TASK run on an O vacancy near the interface of amorphous La2O3 on amorphous SiO2, 1.6 Å into the amorphous SiO2 from interface 1 (remark: one site in one model; shallow levels aren't counted; the defect moves or rebonds away from this site) finished: preferred charge state for a Fermi level at the valence band top of amorphous La₂O₃ = 2 e, defect charge state with the Fermi level at the conduction band edge of amorphous La₂O₃ = 0.00 e